| compound | space group | case | functional | remark | surface energy [J/m2] |
|---|---|---|---|---|---|
| intermetallic TiNbRu2 | No. 123 | (110) face, film 4.4 angstroms in thickness | PET-OMat-S (machine-learned potential) | - | 2.18 |
| full-Heusler VMn2Si | - | (110) face, film 4.0 angstroms in thickness | DFT-PBEsol | doubtful | 2.84 |
| Mg2Cu2SnSb | Pmn21 | (100) surface, 6.5 Å film | PET-OMat-S (machine-learned potential) | - | 0.82 |
| B1 silver monochloride | - | (001) face, film 22.2 angstroms in thickness | WC | doubtful: it includes the strain energy of another functional's geometry | 0.22 |
| antifluorite dipotassium monosulfide | - | (111) face, film 8.3 angstroms in thickness | vdW-DF-cx | doubtful: it includes the strain energy of another functional's geometry | 0.27 |
| LaNi2Si (lanthanum nickel silicide) | No. 166 | (11-20) face, film 6.0 angstroms in thickness | DFT-PBEsol | - | 1.63 |
| WGeSi | No. 65 | (010) face, film 16.2 angstroms in thickness | DFT-r2SCAN | doubtful: it includes the strain energy of another functional's geometry | 1.92 |
| Hf6C5 (hafnium carbide) | No. 12 | (110) face, film 14.1 angstroms in thickness | PET-MAD-S 1.6 (machine-learned potential) | - | 2.84 |